DFT results

r²SCAN on HSE06 geometries gives a complex of C replacing B and a B vacancy in zinc blende BN (charge 0, spin 1, about Cs symmetry, nucleus: B with 4 N at 1.51 to 1.58 Å, 1.51 Å from the atom with the most spin) (remark: in a test radical the isotropic part was over 25% off the all-electron value) an a_iso(¹¹B) of -9.65 MHz and a b(¹¹B) (A∥ = a + 2b) of 1.09 MHz.